First-principles data

Gallium-site aluminum in beta-Ga2O3 (Ga(tet) site, q = 0) was studied in HSE06, where its distance from Al to O (the 3 nearest O) equals 1.77 Å, its stretching force constant between Al and O (the 3 nearest O) equals 13.4 eV/Å², its distance from Al to O (the 4th nearest O) equals 1.80 Å and its stretching force constant between Al and O (the 4th nearest O) equals 10.2 eV/Å².